Simulation summary

[r2SCAN] rhombohedral CoZn2WO6 (R3): highest spin magnetic moment among all atomic sites = 2.680 μB
[PBE0] tetragonal KNaNiF4 (I4mm): highest spin magnetic moment among all atomic sites = 1.728 μB
[PBE] RuNiC (Fdd2): highest spin magnetic moment among all atomic sites = 0.000 μB
[HSE06] tetragonal CrZrN2 (P4/mmm): highest spin magnetic moment among all atomic sites = 3.060 μB
[PBE+U] tetragonal Mn2Re2O7 (I41/amd): highest spin magnetic moment among all atomic sites = 4.640 μB
[PBE] rhombohedral BiFeO3: highest spin magnetic moment among all atomic sites = 3.703 μB; vs lab value: ordered moment 3.75 μB (R3c, for Fe)
[PBE+U] monoclinic Fe3Co2NbO8 (C2): highest spin magnetic moment among all atomic sites = 4.260 μB
[PBE+U] Na2V9O19 (C2/m): highest spin magnetic moment among all atomic sites = 1.130 μB
[PBE+U] orthorhombic Sr2CoTl2O6 (Cmce): highest spin magnetic moment among all atomic sites = 2.390 μB
[rev-vdW-DF2] rhombohedral MnFeBr6 (R3), +1.2% biaxial strain in the (0001) plane: highest spin magnetic moment among all atomic sites = 3.586 μB, strain energy per atom = 1.166 meV/atom, ⟨σ_∥⟩ (tension positive) = 0.599 GPa
[r2SCAN] monoclinic Sr2MnTeO6 (C2/m): highest spin magnetic moment among all atomic sites = 4.453 μB
[rSCAN] TiFeO3 (R3c), +2.25% biaxial strain in the (0001) plane: highest spin magnetic moment among all atomic sites = 3.746 μB; vs lab value: unstrained TiFeO3 (R-3): ordered moment 4 μB (for Fe, approximate, neutron diffraction)